With r2SCAN meta-GGA, we obtain for LaSiAs3 in No. 33 a bandgap pressure coefficient α_P of -60.4 meV/GPa, a theoretical volumetric deformation potential of the energy gap of 3.41 eV, a theoretical volume deformation potential of the minimum direct band gap of 0.65 eV and a bulk modulus (K) of 56.5 GPa. Calculations on Zn4In2O7 in P63/mmc with r2SCAN meta-GGA yield a bandgap pressure coefficient α_P of 6.9 meV/GPa, a theoretical volumetric deformation potential of the energy gap of -1.04 eV, a theoretical volume deformation potential of the minimum direct band gap of -1.04 eV and a bulk modulus (K) of 150 GPa. With r2SCAN meta-GGA, we obtain for YSbO4 in No. 88 a bandgap pressure coefficient α_P of 24.6 meV/GPa, a theoretical volumetric deformation potential of the energy gap of -3.49 eV, a theoretical volume deformation potential of the minimum direct band gap of -4.06 eV and a bulk modulus (K) of 142 GPa. With r2SCAN+U, we obtain for NaCrF4 in No. 14 a bandgap pressure coefficient α_P of 21.2 meV/GPa, a theoretical volumetric deformation potential of the energy gap of -1.02 eV, a theoretical volume deformation potential of the minimum direct band gap of -0.86 eV, a d ln μ/d ln V of the magnetic moment μ of 0.01 and a bulk modulus (K) of 48.1 GPa.